Simulation summary

Formula & Symmetry & System & Method & Cell volume per atom [Å3/atom] \\
\hline
Al6BAs7 & R3m & +2.25% biaxial strain in the (0001) plane & PBEsol & 22.4 \\
AgScCs2H6 & Fm-3m, cubic & - & PET-MAD-S 1.6 (machine-learned potential) & 16.4 \\
Sr5Ge3O8 & I4mm, tetragonal & - & PBEsol & 14.8 \\
IrMnSrAs2 & F222, orthorhombic & uniaxial strain ε = +1.6% along [001] & SevenNet-l3i5 (machine-learned potential) & 20.3 \\